{"formula": "Pd5Pt2Cu", "sg": "I4/mmm, no. 139", "xc": "r2SCAN", "interband ε_2 at 3 eV": 9.9, "interband ε_2 at 5 eV": 4.6}
{"formula": "Nb14WPt", "sg": "Cmmm, no. 65", "xc": "r2SCAN", "interband ε_2 at 3 eV": 19, "interband ε_2 at 5 eV": 18}
{"formula": "CrGa2", "sg": "P4/mmm, no. 123", "xc": "r2SCAN", "interband ε_2 at 0.5 eV": 15, "interband ε_2 at 0.75 eV": 8.1, "interband ε_2 at 1 eV": 8.8, "interband ε_2 at 1.25 eV": 9.1, "interband ε_2 at 1.5 eV": 8.7, "interband ε_2 at 2 eV": 21}
{"formula": "LaCu3Ge", "sg": "Cmcm, no. 63", "xc": "r2SCAN", "interband ε_2 at 0.5 eV": 73, "interband ε_2 at 0.75 eV": 48, "interband ε_2 at 1 eV": 36, "interband ε_2 at 1.25 eV": 31, "interband ε_2 at 1.5 eV": 23, "interband ε_2 at 2 eV": 12}